Simulation summary

- InGaZnO4 (amorphous), Ga atom (bonded to 4 O; 2.59 Å from the defect) at an O vacancy (charge +2; the missing O was bonded to 1 Ga and 2 Zn; nearest metals Zn at 2.0 Å, Zn at 2.0 Å, Ga at 2.6 Å, Ga at 2.9 Å and In at 3.7 Å): HSE06 on r2SCAN geometries (remark: such values missed their lab check; a learned potential made the glass; includes a lasting rearrangement of the glass) C_Q (e²qQ/h) of ⁷¹Ga 13.1 MHz